First-principles data

Q: What does BLYP give for an Al-for-Ga substitution (Al_{Ga}) (site 2 of 3) in InGa2As3 (Pmm2) (1 in 8) (remark: doubtful: it includes the strain energy of another functional's geometry)?
A: The substitution energy is -0.75 eV.

Task: estimate the r2SCAN result for Pd substituting for V in scheelite-type YVO4 (I41/a) (1 in 8).
Answer: substitution energy 10.83 eV

Q: What does MACE-MPA-0 (machine-learned potential) give for a Pt-for-Au substitution (Pt_{Au}) (11-fold site) in ZrAu3Al2 (P63/mmc) (1 in 18)?
A: The substitution energy is -1.19 eV.

Q: What does r2SCAN+D3(BJ) give for a Ge-for-Al substitution (Ge_{Al}) in SrAl2S4 (Cccm) (1 in 12)?
A: The substitution energy is 3.43 eV.

Task: estimate the SevenNet-0 (machine-learned potential) result for a Zn-for-Cu substitution (Zn_{Cu}) in Ca3Pt3Cu (Cmcm) (1 in 6).
Answer: substitution energy -0.70 eV

Q: What does r2SCAN give for a Mn-for-Sc substitution (Mn_{Sc}) in ScCu3Ga2 (P63/mmc) (1 in 6)?
A: The substitution energy is 1.58 eV.

Task: estimate the mBEEF result for a vanadium-for-Ta substitution (site 2 of 2) in SrTa4O11 (P6322) (1 in 8) (remark: doubtful: it includes the strain energy of another functional's geometry).
Answer: substitution energy 2.57 eV

Q: What does r2SCAN+rVV10+SOC give for a Nb-for-Ti substitution (Nb_{Ti}) in ordered Hf0.5Ti0.5B2 (I-4m2) (1 in 9)?
A: The substitution energy is 0.58 eV.

Q: What does LDA give for a Ge-for-Sb substitution (Ge_{Sb}) in GaAl3N2Sb2 (Cmm2) (1 in 8) (remark: doubtful: it includes the strain energy of another functional's geometry)?
A: The substitution energy is 0.26 eV.

Task: estimate the PET-OMat-S (machine-learned potential) result for a Sn-for-P substitution (Sn_{P}) in BaSiP2O8 (C2/m) (1 in 8).
Answer: substitution energy 5.92 eV

Task: estimate the r2SCAN+rVV10 result for P substituting for Ta in Mn2Ta2O7 (C2/m) (1 in 6) (remark: not the ground state).
Answer: substitution energy 1.77 eV

Task: estimate the PBEsol result for Te substituting for P in Mg2Sn2PAs3 (C2) (1 in 4) (remark: doubtful).
Answer: substitution energy 0.45 eV

Task: estimate the r2SCAN+SOC result for Ca substituting for Mg (next to 3 Ag, 4 Au, 6 Mg and 1 Rh) in Mg4RhAu2Ag (R-3m) (1 in 16) (remark: doubtful: it includes the strain energy of another functional's geometry).
Answer: substitution energy 0.43 eV

Q: What does PBEsol give for Ta substituting for V in V2CrB6 (P6/mmm) (1 in 12)?
A: The substitution energy is 0.49 eV.

Task: estimate the r2SCAN result for Ga substituting for B in YMn2B2 (I4/mmm) (1 in 10).
Answer: substitution energy 0.61 eV

Q: What does PBEsol give for a Te-for-Br substitution (Te_{Br}) in Cs2MoBr6 (Fm-3m) (1 in 24)?
A: The substitution energy is 1.67 eV.